Calculated properties

Formula & Symmetry & Method & Result \\
\hline
TaV2Se4S2 & P3m1 & r²SCAN+rVV10 & total DOS at the Fermi energy calculated with SOC 0.25 per eV per atom \\
Fe4NiIr5 & C2/m & r2SCAN meta-GGA & total DOS at the Fermi energy calculated with SOC 0.75 per eV per atom; spin-orbit-corrected cohesive energy E$_{coh}$ 5.60 eV per atom \\